Calculated properties

## Li2LaSn in Fm-3m
r2SCAN meta-GGA results
r2SCAN resistivity of a square wire of width 8 nm at 300 K: 46.5 μΩ cm

## RbBr2F in Cmcm
r2SCAN+rVV10 results
mass density: 3.85 g/cc
E_hull (compound itself excluded from the hull): 3 meV per atom
cohesive energy E_c: 2.65 eV per atom

## ReB2C in C2/m
r2SCAN meta-GGA results
formation energy per atom: 0.69 eV per atom

## In5Sn2 in R-3m
r2SCAN+rVV10 results
magnetization M: 0.00 μB/atom